bare Ge(100) in the p(2×2) buckled-dimer reconstruction, Cl atom (bonded to Ge of the surface) of the adsorbed product of the step TiCl4 → TiCl3* + Cl*, adsorbed at a surface density of 0.78 × 10¹⁴ per cm² by r2SCAN ΔSCF on r2SCAN+rVV10 geometries (remark: not checked against measurements; the product may have lower forms) → ΔBE(Cl 2p3/2) vs. Cl bonded to Ti in TiCl₄(g) -3.04 eV, Cl 2p3/2 binding-energy shift excluding final-state relaxation, relative to Cl bound to Ti in gaseous TiCl₄ -1.17 eV, screening contribution to the Cl 2p3/2 binding energy shift with respect to Cl bound to Ti in gaseous TiCl₄ -1.87 eV
(111)-twinned MnP-type NiSi with Ni replaced by Co at the twin boundary, GB solute coverage = 2.63 atoms nm⁻² by LAK + Landauer transport (remark: the same calculation in r2SCAN missed its lab check on pure metals' clean boundaries; the solute hardly binds there; the solute's site lies off the boundary plane; may not be converged) → ΔRA relative to the clean boundary 0.11 fΩ m², ASR (area-specific resistance) 1.74 fΩ m², average electron reflection coefficient 51.3 %, conductance per area from the Landauer formula 0.2956 ×10¹⁵ S/m²
the reaction H2O* → OH* + H* on Ir(211) precovered with 1.6 (EtCp) per nm², 1.82 nm² cell by rev-vdW-DF2 (remark: this method missed its lab check on clean surfaces' barriers) → activation energy from the adsorbed reactant 0.51 eV, reverse activation barrier from the separately adsorbed products 1.25 eV
α-cristobalite SiO2(101) with 4.9 single silanols per nm², band of the O-H stretch of hydrogen-bonded OH bonded to Si (the lower in wavenumber of 2 such; one mode per cell) at the reacting site before the step Ta-O-H* + HfCl4 → Ta-O-HfCl3* + HCl (earlier: TaCl5 binds at O-H and loses Cl as HCl, then H2O replaces the grafted group's Cl with OH, releasing HCl (four times)), 1.6 nm² cell by r2SCAN+rVV10 → ⟨d⟩ of the stretching bonds 0.997 angstrom, Cartesian spring constant between the bonded atoms along the internuclear axis 34.1 eV/Å², d(H···O) 1.64 angstrom
amorphous phase of In-Ga-Zn-O with 2:3:1 cation stoichiometry, Zn atom (bonded to 5 O; 2.01 Å from the defect) at an O vacancy (charge +2; the missing O was bonded to 2 In, 1 Ga and 1 Zn; nearest metals In at 2.0 Å, Zn at 2.0 Å, In at 2.4 Å, Ga at 2.6 Å and Ga at 3.6 Å) by HSE06 on r2SCAN geometries (remark: such values missed their lab check; a learned potential made the glass) → C_Q(⁶⁷Zn) -17.1 MHz
reaction NH₃* → NH₂* + H* on Rh(211) precovered with 1.7 hfac per nm², 1.78 nm² cell, hfac: hexafluoroacetylacetonate by harmonic transition-state theory on optB88-vdW//rev-vdW-DF2 (remark: the same calculation in rev-vdW-DF2 missed its lab check on clean surfaces' barriers; the layer has a lower arrangement that the search missed; the search may have missed a lower arrangement of the layer) → log10 of the forward rate constant in s⁻¹ at 200 °C 1.1, log10 of the forward rate constant in s⁻¹ at 300 °C 3.2, log10 of the forward rate constant in s⁻¹ at 400 °C 4.6, log₁₀(k_−1/s⁻¹), reverse step, per site with θ = 1 for each reacting adsorbate, T = 300 °C 3.0
C₂H₄/HfSi(210) (Si termination, lattice parameters b < c < a) by rev-vdW-DF2 → smallest bond length between C of the adsorbate and Hf of the surface 2.65 angstrom, adsorbate C–H bond length 1.09 angstrom, C–C bond distance in the adsorbate 1.36 angstrom
wurtzite BeO (P63mc), N on O's site, charge -1 by r2SCAN + T-matrix (remark: not checked against measurements; the defect's scattering is probably a little low; a charged defect's resonance can depend on the cell's size; the change in the bonds probably reaches beyond the atoms calculated) → lowest resonance frequency in phonon scattering from the phase shifts, including broad resonances 17 THz